- Ti3Zn4Ge3O16 (010) surface in P-1, triclinic: r²SCAN (remark: perhaps lowered by a distortion) surface energy 1.20 J/m²
- TiGaLaSrO6 (10-14) surface in R3, rhombohedral: r²SCAN surface energy 1.27 J/m²
- Ta2Sc5N8 (130) surface in Cmcm, orthorhombic: r²SCAN surface energy 1.52 J/m²
- Os4ZnGa6Si in P2, (010) surface: r²SCAN (remark: may be polar) surface energy 1.88 J/m²
- AlZn2AgTe4 (110) surface in P-42m, tetragonal: r²SCAN+rVV10 surface energy 0.42 J/m²
- Dy2Ir3Ga9 in Cmcm, (310) surface: RPBE surface energy 1.05 J/m²
- Au3CuTi4 (111) surface in P4mm, tetragonal: PBEsol surface energy 1.87 J/m²
- marcasite-type RuSb2 (010) surface: r²SCAN surface energy 1.19 J/m²
- V6NbMg13F40 (010) surface in Pmmm, orthorhombic: r²SCAN+U surface energy 0.77 J/m²
- Mg3CaLiN3 (10-14) surface in R3m, rhombohedral: r²SCAN+rVV10 (remark: may be polar) surface energy 1.18 J/m²
- BeSrGeO4 (010) surface in Cc, monoclinic: r²SCAN surface energy 1.28 J/m²
- V2MgCeO8 (10-1) surface in C2/m, monoclinic: r²SCAN surface energy 0.44 J/m²
- Zr8Hf7PbO32 (001) surface in I-42m, tetragonal: r²SCAN surface energy 1.36 J/m²
- W31N48 (10-11) surface in P-31m, trigonal: r²SCAN surface energy 2.07 J/m²
- Ni4GeAs (110) surface in Pnma, orthorhombic, no spin: r²SCAN surface energy 1.11 J/m²
- pyrochlore Ir2La2O7 (111) surface: r²SCAN surface energy 1.13 J/m²